Simulation summary

compound & case & theory & remark & result \\
\hline
Si(100)-(2×1), with one H on each dimer atom & one impact of a neutral 50 eV Ar atom, incident at 75° from the normal, on a line that passes 1.98 Å from H 1.4 Å above the top and 1.01 Å from H 1.4 Å above the top, slab at 0 K, depths below the host's highest atom, negative above it & r2SCAN molecular dynamics & one trajectory, not a mean & nearest-neighbor distance of the projectile at t = 0.8 fs 3.00 angstrom; nearest-neighbor distance of the projectile at t = 5 fs 2.56 angstrom; nearest-neighbor distance of the projectile at t = 9.2 fs 2.24 angstrom; nearest-neighbor distance of the projectile at t = 13.4 fs 2.10 angstrom; nearest-neighbor distance of the projectile at t = 17.6 fs 2.16 angstrom; nearest-neighbor distance of the projectile at t = 21.8 fs 2.42 angstrom \\
step MoI4* + Zn* → MoI3* + ZnI* on Mo(110) with a preadsorbed Zn coverage of 14.3 nm⁻² & 1.12 nm² surface supercell & RPBE//rev-vdW-DF2 & the path's real top is probably higher; only an estimate, as no saddle converged; the top lies below the separated reactants or products & activation energy relative to the separately adsorbed reactants -0.04 eV \\
α-cristobalite SiO2(101) surface with 4.9 single silanol groups per nm² & C atom (bonded to 3 C and Y; one of 3 alike) of intact adsorbed Y(EtCp)3, areal coverage of 0.61 per square nanometer & r2SCAN+rVV10 & - & shortest C-C bond distance 1.41 angstrom; length of the longest carbon–carbon bond 1.50 angstrom; C-Y bond distance 2.88 angstrom; z coordinate relative to the highest non-hydrogen atom of the slab without adsorbate 2.9 angstrom \\
adsorbed cyclo-CCH2CH2CHCCH2CHCH on the (100) surface of rhodium & - & rev-vdW-DF2 & - & q_ads (Bader) -0.40 e; work function shift on adsorption at 1 adsorbate per 1.16 nm² -0.98 eV; highest harmonic wavenumber of the adsorbate 3009 cm⁻¹ \\
bixbyite Sc2O3 & v(O), spin magnetic moments of 0 and 1 μB in charge states 0 and -1, respectively & DD-r2SCAN & - & configuration-coordinate difference ΔQ between the q = 0 and q = -1 equilibrium geometries 1.49 amu^½ Å; largest shift in atomic position between the relaxed 0 and -1 charge states 0.12 angstrom \\
h-BN & Be(B), spin magnetic moments of 1 and 0 μB in charge states 0 and -1, respectively & DD-r2SCAN & such values missed their lab check & vertical emission energy for recombination of a conduction band electron with the defect in charge state 0 4.97 eV; optical ionization energy (vertical) for electron detrapping from charge -1 5.91 eV; vertical emission energy for radiative hole capture at charge state -1 0.83 eV; vertical hole photoionization energy of the defect in charge state 0 1.77 eV \\
scission of surface-bound Pt(CH3)(CO) into surface-bound Pt(CO) and CH3 on Pt(111) & - & r2SCAN+rVV10//rev-vdW-DF2 & the same calculation in rev-vdW-DF2 missed its lab check & forward activation barrier from the adsorbed reactant 0.42 eV \\
MFM capacitor at 0 V (ferroelectric: tetragonal P4mm KNbO3 (001), both electrodes: Au (001)) & 16 cation planes thick, ending in NbO2 below and KO above, fcc Au strained to fit the film, abrupt single-domain model, polarized toward the top interface, reached by spontaneous reversal from the opposite polarity, at the interface that the polarization points away from & r2SCAN+rVV10 & not checked against measurements & vertical distance between the outermost film cations and the electrode's surface plane 2.95 angstrom; corrugation of the electrode plane nearest the film 0.11 angstrom; electrode Bader charge (half nearest the interface) -0.05 e/nm²; mean Bader charge q_Bader of the film's outermost O -1.21 e; furthest extent of the film's oxygen beyond its last cation layer towards the electrode 0.22 angstrom \\
alpha-quartz GeO2 & Mn(Ge), using elemental reference phases for the atomic chemical potentials & HSE06 hybrid DFT & a hybrid suits this metal reservoir poorly; not checked against measurements & formation energy with the Fermi level at midgap 1.28 eV; defect charge state q (E_F at midgap) 0.00 e; E_f(q = +1, E_F = E_VBM) -0.71 eV; E_f(q = 0, E_F = E_VBM) 1.28 eV; E_f(q = -1, E_F = E_VBM) 4.74 eV; E_f(q = -2, E_F = E_VBM) 10.06 eV \\
aqueous-phase oxidative attack of H2O2 on the Ge–Ge bond of a Ge(OH)F2-GeH3 cluster representing germanium & 3 extra explicit H2O, [etchant] = 1 M, multistep oxidation pathway & r2SCAN-D4/SMD//B3LYP-D4 & this method missed its lab check; B3LYP-D4 and ωB97M-V disagree, so the saddle may be misplaced; a lower path may exist; ωB97M-V's barriers for Ge and SiGe are far above those from measured etch rates & Δ‡G at 25 °C (greatest increase from the reactants or any preceding local minimum) 73.3 kJ mol⁻¹; log10(k_Eyring/s⁻¹) per bond at 25 °C with 1 mol/L etchant -0.1 \\
acac dissociation from adsorbed Al(C2H5)(acac) on Al-terminated NiAl(100) & acac: acetylacetonate & rev-vdW-DF2 & this method puts whole depositions too far uphill & energy change of the surface reaction, each species adsorbed on its own 0.06 eV \\
Sb_i in amorphous Cu50Zr50 & geometry-optimized from the largest cavities, site average & RPBE on r2SCAN geometries & not checked against measurements; a learned potential made the glass & solution energy with bulk antimony as the reference state -0.57 eV \\